Simulation summary

According to transition-state theory on r2SCAN+rVV10 (no better than guessing on published processes), the initial uptake of MoO2Cl2 after the inhibitor (dimethylamino)trimethylsilane (100 Pa; a layer with a one-molecule gap in each cell wherever it stays) on bare Mo(110) versus amorphous SiO2 with 4.1 OH per nm² (precursor at 10 Pa) (remark: this method missed its lab check on sticking probabilities; first steps on ideal surfaces, not a film's selectivity; one patch of a glass that a learned potential made; the slab has a lower form; this approach missed its lab check on selectivity; uptake on Mo(110) may be too high) has a log10[uptake rate on Mo(110) / uptake rate on SiO₂] at 250 °C of 6.9.